PBEsol predicts that Hg2Zn4S3Se3 (space group P3m1, trigonal) has a lowest optical phonon at the zone centre (negative if imaginary) of 21.63 cm⁻¹.